When BaPb$_{4}$Cl$_{10}$ (R-3m, rhombohedral) is calculated with r2SCAN + SOC, the spin splitting of the valence band is 0.00 meV, the coefficient α of the SOC-induced valence-band spin splitting is 0.00 eV Å, the conduction band spin-splitting energy is 0.00 meV and the coefficient α of the linear-in-k spin splitting in the conduction band is 0.00 eV Å. When C$_{7}$H$_{3}$NO$_{4}$Zn (Pna2$_{1}$, orthorhombic) is calculated with r2SCAN + SOC, the spin splitting of the valence band is 1 meV and the conduction band spin-splitting energy is 0.00 meV. When CsAcF$_{4}$ (P4/mmm, tetragonal) is calculated with r2SCAN + SOC, the spin splitting of the valence band is 0.00 meV, the coefficient α of the SOC-induced valence-band spin splitting is 0.00 eV Å, the conduction band spin-splitting energy is 0.00 meV and the coefficient α of the linear-in-k spin splitting in the conduction band is 0.00 eV Å. We ran r2SCAN + SOC on C$_{9}$H$_{18}$AgClN$_{6}$S$_{3}$ (R3c, rhombohedral) and found that its spin splitting of the valence band is 0.00 meV and its conduction band spin-splitting energy is 0.00 meV. We ran r2SCAN + SOC on Ag$_{3}$ClF$_{2}$ (Pmmn, orthorhombic) and found that its spin splitting of the valence band is 0.00 meV, its coefficient α of the SOC-induced valence-band spin splitting is 0.00 eV Å, its conduction band spin-splitting energy is 0.00 meV and its coefficient α of the linear-in-k spin splitting in the conduction band is 0.00 eV Å. We ran r2SCAN + SOC on Rb$_{4}$B$_{9}$Se$_{9}$ (P-1, triclinic) and found that its spin splitting of the valence band is 0.00 meV, its coefficient α of the SOC-induced valence-band spin splitting is 0.00 eV Å, its conduction band spin-splitting energy is 0.00 meV and its coefficient α of the linear-in-k spin splitting in the conduction band is 0.00 eV Å. When YAgSnS$_{4}$ (Imma, orthorhombic) is calculated with r2SCAN + SOC, the spin splitting of the valence band is 0.00 meV, the coefficient α of the SOC-induced valence-band spin splitting is 0.00 eV Å, the conduction band spin-splitting energy is 0.00 meV and the coefficient α of the linear-in-k spin splitting in the conduction band is 0.00 eV Å. We ran r2SCAN + SOC on I-AuBr (I4$_{1}$/amd, tetragonal) and found that its spin splitting of the valence band is 0.00 meV, its coefficient α of the SOC-induced valence-band spin splitting is 0.00 eV Å, its conduction band spin-splitting energy is 0.00 meV and its coefficient α of the linear-in-k spin splitting in the conduction band is 0.00 eV Å. We ran r2SCAN + SOC on NaAuO$_{2}$ (Cmcm, orthorhombic) and found that its spin splitting of the valence band is 0.00 meV, its coefficient α of the SOC-induced valence-band spin splitting is 0.00 eV Å, its conduction band spin-splitting energy is 0.00 meV and its coefficient α of the linear-in-k spin splitting in the conduction band is 0.00 eV Å. When NaBi$_{3}$O$_{4}$At$_{2}$ (Amm2, orthorhombic) is calculated with r2SCAN + SOC, the spin splitting of the valence band is 0.00 meV, the conduction band spin-splitting energy is 340 meV and the coefficient α of the linear-in-k spin splitting in the conduction band is 2.5 eV Å. We ran r2SCAN + SOC on NaCa2BiCl8 (P2/m) and found that its spin splitting of the valence band is 0.00 meV, its coefficient α of the SOC-induced valence-band spin splitting is 0.00 eV Å, its conduction band spin-splitting energy is 0.00 meV and its coefficient α of the linear-in-k spin splitting in the conduction band is 0.00 eV Å. When Fr4RbBr5 (Immm) is calculated with r2SCAN + SOC, the spin splitting of the valence band is 0.00 meV, the coefficient α of the SOC-induced valence-band spin splitting is 0.00 eV Å, the conduction band spin-splitting energy is 0.00 meV and the coefficient α of the linear-in-k spin splitting in the conduction band is 0.00 eV Å. We ran r2SCAN + SOC on Rb$_{2}$TeSe$_{2}$ (Cmc2$_{1}$, orthorhombic) and found that its spin splitting of the valence band is 0.00 meV, its conduction band spin-splitting energy is 20 meV and its coefficient α of the linear-in-k spin splitting in the conduction band is 0.61 eV Å. We ran r2SCAN + SOC on KGeIO$_{6}$ (P312, trigonal) and found that its spin splitting of the valence band is 8 meV and its conduction band spin-splitting energy is 0.00 meV. We ran r2SCAN + SOC on Na$_{2}$C$_{2}$ (I4$_{1}$/acd, tetragonal) and found that its spin splitting of the valence band is 0.00 meV, its coefficient α of the SOC-induced valence-band spin splitting is 0.00 eV Å, its conduction band spin-splitting energy is 0.00 meV and its coefficient α of the linear-in-k spin splitting in the conduction band is 0.00 eV Å. We ran r2SCAN + SOC on La$_{4}$O$_{4}$SeS$_{2}$ (Amm2, orthorhombic) and found that its spin splitting of the valence band is 7 meV, its coefficient α of the SOC-induced valence-band spin splitting is 0.12 eV Å, its conduction band spin-splitting energy is 0.00 meV and its coefficient α of the linear-in-k spin splitting in the conduction band is 0.13 eV Å. We ran r2SCAN + SOC on LaRhO3 (Pnma) and found that its spin splitting of the valence band is 0.00 meV, its coefficient α of the SOC-induced valence-band spin splitting is 0.00 eV Å, its conduction band spin-splitting energy is 0.00 meV and its coefficient α of the linear-in-k spin splitting in the conduction band is 0.00 eV Å. We ran r2SCAN + SOC on Ag$_{6}$OF$_{4}$ (Cc, monoclinic) and found that its spin splitting of the valence band is 45 meV, its coefficient α of the SOC-induced valence-band spin splitting is 0.20 eV Å, its conduction band spin-splitting energy is 11 meV and its coefficient α of the linear-in-k spin splitting in the conduction band is 0.27 eV Å. When Cs$_{2}$PbHgF$_{6}$ (Fm-3m, cubic) is calculated with r2SCAN + SOC, the spin splitting of the valence band is 0.00 meV, the coefficient α of the SOC-induced valence-band spin splitting is 0.00 eV Å, the conduction band spin-splitting energy is 0.00 meV and the coefficient α of the linear-in-k spin splitting in the conduction band is 0.00 eV Å. When C$_{14}$H$_{11}$BrClNO (P-1, triclinic) is calculated with r2SCAN + SOC, the spin splitting of the valence band is 0.00 meV, the coefficient α of the SOC-induced valence-band spin splitting is 0.00 eV Å, the conduction band spin-splitting energy is 0.00 meV and the coefficient α of the linear-in-k spin splitting in the conduction band is 0.00 eV Å. We ran r2SCAN + SOC on RbLiCrO$_{4}$ (P31c, trigonal) and found that its spin splitting of the valence band is 0.00 meV and its conduction band spin-splitting energy is 0.00 meV. We ran r2SCAN + SOC on C$_{14}$H$_{13}$N$_{3}$O (P2$_{1}$, monoclinic) and found that its spin splitting of the valence band is 0.00 meV and its conduction band spin-splitting energy is 0.00 meV. When C$_{8}$H$_{21}$NO$_{4}$S (P-1, triclinic) is calculated with r2SCAN + SOC, the spin splitting of the valence band is 0.00 meV, the coefficient α of the SOC-induced valence-band spin splitting is 0.00 eV Å, the conduction band spin-splitting energy is 0.00 meV and the coefficient α of the linear-in-k spin splitting in the conduction band is 0.00 eV Å. When K$_{3}$IO$_{5}$ (P4/nmm, tetragonal) is calculated with r2SCAN + SOC, the spin splitting of the valence band is 0.00 meV, the coefficient α of the SOC-induced valence-band spin splitting is 0.00 eV Å, the conduction band spin-splitting energy is 0.00 meV and the coefficient α of the linear-in-k spin splitting in the conduction band is 0.00 eV Å.